## ZnCd2Te3 (Cc, No. 9)
ensemble Monte Carlo (on r²SCAN's valleys corrected by HSE06) results
drop in electron drift velocity from its peak to its value at twice the peak field: 33 %
peak drift velocity v_p of electrons: 1.45 10⁷ cm/s
electron ⟨v⟩ over the first 50 nm travelled at F = 100 kV/cm: 4.13 10⁷ cm/s
v_drift (electrons, F = 100 kV/cm): 0.47 10⁷ cm/s

## La4O4SeS2 (Amm2, No. 38)
r²SCAN results
E_form: -3.14 eV per atom